DFT results

formula; case; functional; remark; result
baddeleyite-type HfO2; V_Hf-V_O pair, charge -3, spin 1/2, on the O site with 3 Hf at a mean 2.08 Å, about C1 symmetry, nucleus: O with 4 Hf at 2.12 to 2.26 Å, 4.88 Å from the atom with the most spin; PBEsol on HSE06 geometries; -; "¹⁷O hyperfine coupling (A_xx + A_yy + A_zz)/3 -8.37 MHz; ¹⁷O axial hyperfine parameter b with A∥ = a + 2b -1.17 MHz; net unpaired spin inside the atomic Voronoi polyhedron 0.011 electrons"
low quartz (SiO2); C_Si-H_i pair, charge 0, spin 1/2, about C1 symmetry, nucleus: O with 1 C at 1.37 Å and 1 Si at 1.65 Å, 1.37 Å from the atom with the most spin; DFT-HSE06; this charge is never the stable one; "¹⁷O hyperfine coupling (A_xx + A_yy + A_zz)/3 -10.4 MHz; ¹⁷O axial hyperfine parameter b with A∥ = a + 2b -16.7 MHz; e²qQ/h for ¹⁷O -9.18 MHz; η_Q 0.46; net unpaired spin inside the atomic Voronoi polyhedron 0.086 electrons; spin-up minus spin-down s occupation in the atom's PAW sphere 0.001 electrons"